First-principles data

Cd6MgTe7 (R3m) by PBEsol -> mean atomic volume 34.1 Å3/atom